DFT results

[HSE06 hybrid DFT] tetragonal Ca4 In1 Zn3 (100) surface [No. 139], 7.8 Å film (remark: doubtful: it includes the strain energy of another functional's geometry): E_surf = 0.7 J m-2
[DFT (PBEsol)] LiSnBr3 [P21/m], (010) surface, 4.3 Å film: E_surf = 0.1 J m-2
[HSE06 hybrid DFT] monoclinic Co1 S3 V1 (100) surface [No. 11], 17.5 Å film (remark: doubtful: it includes the strain energy of another functional's geometry): E_surf = 1.1 J m-2
[HSE06 hybrid DFT] trigonal Au1 Co1 Cu4 Sn6 (101̄0) surface [No. 164], 10.6 Å film (remark: doubtful: it includes the strain energy of another functional's geometry): E_surf = 0.9 J m-2
[DFT (PBEsol)] monoclinic Co1 Cu5 Ni4 (100) surface [No. 12], 12.4 Å film: E_surf = 2.3 J m-2
[TM] orthorhombic Ca1 H4 Pt1 (100) surface [No. 71], 11.6 Å film (remark: doubtful: it includes the strain energy of another functional's geometry): E_surf = 0.7 J m-2
[PET-OMAD-S (machine-learned potential)] orthorhombic Ge6 Ta2 Ti1 (001) surface [No. 21], 6.7 Å film: E_surf = 1.9 J m-2
[PET-OMAD-S (machine-learned potential)] trigonal Al2 Ga1 N2 P1 (112̄0) surface [No. 156], 10.0 Å film: E_surf = 0.8 J m-2
[r2SCAN meta-GGA] trigonal As5 Ga6 Sb1 (101̄0) surface [No. 157], 18.2 Å film: E_surf = 0.6 J m-2
[HSE06 hybrid DFT] Ag2ClF2 [Fddd], (001) surface, 9.5 Å film (remark: doubtful: it includes the strain energy of another functional's geometry): E_surf = 0.1 J m-2
[HSE06 hybrid DFT] PdAg3 [Pmmn], (100) surface, 4.7 Å film (remark: doubtful: it includes the strain energy of another functional's geometry): E_surf = 0.9 J m-2
[DFT (PBEsol)] Al4AsSb3 [P3m1], (11-20) surface, 10.6 Å film: E_surf = 0.5 J m-2
[HSE06 hybrid DFT] orthorhombic ordered Ba₀.₅Ca₁.₅Ge (110) surface [No. 26], 8.6 Å film: E_surf = 0.7 J m-2
[HSE06 hybrid DFT] hexagonal Au1 O2 Rh1 (101̄0) surface [No. 194], 5.3 Å film: E_surf = 1.1 J m-2
[r²SCAN+D3(BJ)-ATM] monoclinic Bi1 O6 Sc1 Sr2 (010) surface [No. 14], 11.6 Å film: E_surf = 1.4 J m-2
[r²SCAN+SOC] tetragonal In3 La5 (101) surface [No. 140], 11.0 Å film (remark: doubtful: it includes the strain energy of another functional's geometry): E_surf = 0.8 J m-2
[r²SCAN+D3(BJ)-ATM] tetragonal ordered Cd₀.₄Zn₀.₆Se (100) surface [No. 119], 6.1 Å film (remark: doubtful: it includes the strain energy of another functional's geometry): E_surf = 0.5 J m-2
[SevenNet-l3i5 (machine-learned potential)] Zr2O [P-3m1], (11-20) surface, 6.5 Å film: E_surf = 0.9 J m-2
[MACE-MPA-0 (machine-learned potential)] tetragonal Mn1 Rh1 Zr2 (110) surface [No. 123], 6.8 Å film: E_surf = 1.7 J m-2
[HSE06 hybrid DFT] tetragonal Al5 Ni4 Ti1 (110) surface [No. 123], 8.0 Å film (remark: doubtful: it includes the strain energy of another functional's geometry): E_surf = 1.8 J m-2
[HSE06 hybrid DFT] orthorhombic As1 H1 Li2 Sr1 (100) surface [No. 63], 4.2 Å film: E_surf = 0.7 J m-2
[GAM] rhombohedral Ag2 Ca1 Li2 P2 (101̄1) surface [No. 166], 10.9 Å film (remark: doubtful: it includes the strain energy of another functional's geometry): E_surf = 0.7 J m-2
[HSEsol] Ag2CuSnSe4 [I-4], (100) surface, 14.7 Å film (remark: doubtful: it includes the strain energy of another functional's geometry): E_surf = 0.5 J m-2
[r²SCAN+SOC] monoclinic Ge1 Sc5 Te5 (100) surface [No. 12], 18.1 Å film (remark: doubtful: it includes the strain energy of another functional's geometry): E_surf = 1.0 J m-2